Calculated properties

| Crystal | Space group | Functional | Shear elastic modulus [GPa] | Young's modulus E [GPa] | Poisson's ratio σ | ρ_calc [g/cm^3] | Hydrostatic bulk modulus [GPa] | Universal anisotropy factor A_U |
|---|---|---|---|---|---|---|---|---|
| SrFeSnP₃O₁₂ | No. 148 | r2SCAN+U | 49.5 | 113 | 0.14 | 3.84 | 43.4 | 1.1 |